Computed values

| Compound | Space group | Functional | Elastic modulus C33 [GPa] | Elastic modulus C44 [GPa] | VRH Poisson's ratio | Longitudinal sound velocity vl (polycrystalline) [km s⁻¹] | Polycrystalline transverse sound velocity [km s⁻¹] | Debye temperature derived from elastic moduli [K] |
|---|---|---|---|---|---|---|---|---|
| RhPdBi4 | P4/mmm | PBEsol | 143.5 | 20.11 | 0.365 | 3.323 | 1.532 | 175.8 |
| Hf₃N | P6₃22, hexagonal | PBEsol | 297.8 | 83.80 | 0.282 | 4.520 | 2.492 | 321.6 |
| Ba2TeH2 | I4/mmm | PBEsol | 41.23 | 18.05 | 0.271 | 3.313 | 1.856 | 208.7 |
| CoRuSr₂Si₂ | P4̄m2, tetragonal | PBEsol | 21.06 | 22.43 | 0.165 | 3.963 | 2.510 | 289.4 |